First-principles data

* trigonal Tl3Fe2Cl9 (P-3m1, trigonal): r²SCAN+U+rVV10 ΔE to next VB (same spin) 0.05 eV
* P4N4Cl8 (P42/n): r²SCAN+rVV10 theoretical direct band gap 4.45 eV
* monoclinic Na3Sc2TcO6 (C2/m, monoclinic): r2SCAN conduction-band density-of-states effective mass 5.1 mₑ, CB effective density of states at 300 K 2.9e+20 cm^-3, energy difference from the first conduction band to the next with the same spin 0.09 eV, m_h 11 mₑ, density of states effective mass of holes 15 mₑ, hole effective density of states (Nv) at 300 K 1.4e+21 cm^-3
* ScMg2 (P6/mmm): r2SCAN density of states at the Fermi level 0.86 per eV per atom
* triclinic La5C2Cl9 (P-1, triclinic): r2SCAN elastic modulus c44 15.0 GPa, elastic modulus c55 13.3 GPa, elastic modulus c66 18.7 GPa, elastic modulus c14 1.5 GPa, elastic modulus c15 -1.3 GPa, elastic modulus c16 3.8 GPa
* cubic ScRhSb (F-43m, cubic): r2SCAN total DOS at the Fermi energy calculated with SOC 0.86 per eV per atom
* orthorhombic V2Ru2Ga (Cmcm, orthorhombic): r2SCAN mean Bader charge on vanadium atoms 0.92 e, mean Bader charge on ruthenium atoms -0.97 e, mean Bader charge on gallium atoms 0.12 e
* tetragonal Ni2IrSb (P4/mmm, tetragonal): r2SCAN average interband ε₂ between 800 and 2500 nm 34
* monoclinic NpPuCl5 (P21/m, monoclinic): r²SCAN+rVV10 E_f -2.42 eV per atom
* Pd2AuSb (P4/mmm): r2SCAN total DOS at the Fermi energy calculated with SOC 0.37 per eV per atom
* orthorhombic CuMn2O4 (Imma, orthorhombic): r²SCAN+U E above hull 37 meV/atom, mass per unit volume 5.25 g/cm³; vs measured: CuMn2O4 (Fd-3m): density = 5.01 g/cm³
* monoclinic USnSe3 (P21/m, monoclinic): r²SCAN+rVV10 E_f -1.06 eV per atom
* Y2RuPdGa4 (Amm2): r2SCAN average Bader volume of Y 15.3 Å3, average Bader volume of Ru 22.1 Å3, average Bader volume of Pd 21.5 Å3, average Bader volume of Ga 18.0 Å3
* ScRuRhIn (F-43m): r2SCAN unscreened free-carrier plasma energy ħω_p 4.84 eV, energy of the lowest-lying plasmon 13.26 eV, −ε_1/ε_2 at 633 nm 0.01, solar absorptance of an opaque sample 47 %, visible light transmittance of a 10 nm film 33 %, average interband ε₂ between 800 and 2500 nm 21
* tetragonal FePdAu2 (P4/mmm, tetragonal): r2SCAN unscreened free-carrier plasma energy ħω_p 6.07 eV, lowest of the three principal unscreened plasma energies 5.74 eV, −ε_1/ε_2 at 633 nm 0.34, solar absorptance of an opaque sample 33 %, visible light transmittance of a 10 nm film 24 %, bandwidth of hyperbolic dispersion 0.00 eV
* cubic Rh3Si7 (Im-3m, cubic): r2SCAN orbital-resolved DOS at E_F for Rh 4d (eV⁻¹ per Rh atom) 0.017, orbital-resolved DOS at E_F for Si 3p (eV⁻¹ per Si atom) 0.015